- gaseous SnFI3, name: fluorotriiodotin: binary-encounter-Bethe (BEB) theory on G0W0 levels//ωB97X-D3(BJ) (remark: not checked against measurements) total electron-impact ionization cross section at 100 eV 18.3 Å², total electron-impact ionization cross section at 200 eV 13.6 Å², total electron-impact ionization cross section at 500 eV 7.64 Å², total electron-impact ionization cross section at 1000 eV 4.54 Å²
- gaseous SF3, name: sulfur trifluoride: binary-encounter-Bethe (BEB) theory on G0W0 levels//ωB97X-D3(BJ) (remark: not checked against measurements) total electron-impact ionization cross section at 100 eV 6.52 Å², total electron-impact ionization cross section at 200 eV 5.90 Å², total electron-impact ionization cross section at 500 eV 3.85 Å², total electron-impact ionization cross section at 1000 eV 2.44 Å²
- gaseous ReF6, name: rhenium hexafluoride: binary-encounter-Bethe (BEB) theory on G0W0 levels//ωB97X-D3(BJ) (remark: not checked against measurements) total electron-impact ionization cross section at 100 eV 11.0 Å², total electron-impact ionization cross section at 200 eV 10.3 Å², total electron-impact ionization cross section at 500 eV 6.92 Å², total electron-impact ionization cross section at 1000 eV 4.44 Å²
- gaseous CHClBr2, name: dibromochloromethane: binary-encounter-Bethe (BEB) theory on G0W0 levels//ωB97X-D3(BJ) (remark: not checked against measurements) total electron-impact ionization cross section at 100 eV 13.2 Å², total electron-impact ionization cross section at 200 eV 10.0 Å², total electron-impact ionization cross section at 500 eV 5.66 Å², total electron-impact ionization cross section at 1000 eV 3.37 Å²